First-principles data

compound & symmetry & system & theory & remark & result & experimental value \\
\hline
Bi$_2$O$_3$ & Iba2, orthorhombic & compare: structure & PBEsol against the same structure & - & ΔE (PBEsol) with respect to the trial's reported lower-lying structure 33 meV per atom & - \\
Co2O3 & C2/m & - & PBE+U & - & V/N 9.6 Å^3/atom & - \\
MnCuSrAsO$_6$ & C2, monoclinic & - & r2SCAN & - & density 4.82 g/cm^3; energy relative to competing phases 135 meV per atom; cohesive energy E$_c$ 4.69 eV atom⁻¹ & - \\
HfSiS & P4/nmm, tetragonal & - & r2SCAN & - & total magnetic moment per atom 0.00 μB per atom & - \\
Re2Se3S & P-1 & - & r2SCAN+rVV10 & - & E$_{form}$ -0.50 eV atom⁻¹ & - \\
NiCl$_2$ & Pnnm, orthorhombic & - & a study of an altermagnet's splitting in HSE06 (with r2SCAN+U+rVV10's k-mesh correction) & from a coarse k-mesh & average altermagnetic spin splitting (HSE06) 0.056 eV & - \\
Zn$_6$RuSc & Fm$\bar{3}$m, cubic & - & PBE & - & total magnetic moment per atom 0.15 μB per atom & - \\
Na2MnTeO6 & P21/c & - & PBE & - & density 4.99 g/cm^3; energy relative to competing phases 154 meV per atom; cohesive energy E$_c$ 4.11 eV atom⁻¹ & - \\
Si2H5O(OH) & P21 & - & r2SCAN+D4 & - & density 1.39 g/cm^3; energy relative to competing phases 125 meV per atom & - \\
Ta$_4$UN$_5$ & P6$_3$/mmc, hexagonal & - & r2SCAN & the magnetic order is undecided & largest local moment 1.28 μB; J$_s$ 0.20 T; absolute DOS spin polarization at E$_F$ 46 %; ferromagnetic stabilization energy relative to the lowest competing magnetic order 0.0 meV per magnetic atom & - \\
Ba$_4$O$_3$I$_2$ & Ibam, orthorhombic & - & r2SCAN & - & density 4.95 g/cm^3; energy relative to competing phases -22 meV per atom; cohesive energy E$_c$ 4.76 eV atom⁻¹ & - \\
LaI3 & R-3 & - & r2SCAN+rVV10 & - & E$_{form}$ -1.70 eV atom⁻¹ & LaI3 (Cmcm): formation enthalpy = -666.93 kJ/mol (298 K) \\